crystal & symmetry & case & functional & remark & result \\
\hline
12H-CdI$_{2}$ & P$\bar{3}$m1 & freestanding sheet, layer count 2 & r2SCAN+D3(BJ) & - & cleaving energy 0.2 J/m² \\
Ba$_{2}$ScZrO$_{6}$ & Fm$\bar{3}$m & neutral zirconium interstitial ($\mathrm{Zr_{i}}$), 30-atom host supercell & PBEsol & - & density of states within about 0.4 eV of the Fermi energy 0.104 states/eV per atom \\
AgCuTl$_{2}$Cl$_{6}$ & I4/mmm & germanium at the thallium position (GeTl), 1-in-8 replacement & PBEsol & doubtful: the cell's symmetry or starting geometry may have kept it from a lower structure & ΔE$_{sub}$ 1.5 eV \\
MgCu$_{2}$SiS$_{4}$ & Pmn2$_{1}$ & chromium at the silicon position (CrSi), 1-in-4 replacement & r2SCAN0 & - & calculated energy of the lowest unoccupied state relative to the highest occupied state 1.951 eV; total spin moment per cell 2 Bohr magnetons; largest atomic spin magnetic moment 2.681 Bohr magnetons \\